Simulation summary

O₂* splitting into 2 O* on Ir(111) precovered with 1.9 hfac per nm², 1.61 nm² cell, hfac: hexafluoroacetylacetonate by optB88-vdW//rev-vdW-DF2 (remark: the same calculation in rev-vdW-DF2 missed its lab check on clean surfaces' barriers) -> E_a from the adsorbed reactant 0.04 eV, E_a,rev (from separately adsorbed products) 2.34 eV
clean β-Ga₂O₃(010) slab, F atom (bonded to Ga of the surface) of reacted MoF6 (split into F4Mo (on Ga and O) and 2 × F (on Ga)), coverage 0.73 per nm² by PBEsol ΔSCF on r2SCAN+rVV10 geometries (remark: not checked against measurements; the surface is metastable, as it has a lower form; other products may be lower) -> E_B(F 1s) − E_B(F 1s, F bonded to Mo in MoF₆ gas) -3.57 eV